Simulation summary

With r²SCAN, we obtain for SrSe2 in No. 15 a lattice parameter along the a axis of 9.611 Å, a lattice constant b of 4.757 Å, a unit-cell edge length c of 8.849 Å, a calculated density of 4.620 g/cm^3, a nearest-neighbor distance averaged over all atoms of 2.666 Å and a mean nearest-neighbour (NN) separation for selenium of 2.431 Å. With HSE, we obtain for LiSr4Ta3O12 in Im-3m a formation energy from the elements of -3.03 eV/atom. Calculations on the (110) facet of Ba2Mg3Pt2 in No. 12 (12.0 Å thick film) with MACE-MPA-0 (machine-learned potential) yield a γ_surf of 0.71 J m-2. Calculations on a (010) slab of Pb3Sn2Se5 (thickness ≈ 9 Å, indexed as {100} in the underlying cubic cell, Ge substituted for the outermost Sn) with HSE yield a computed lowest direct bandgap of 1.002 eV.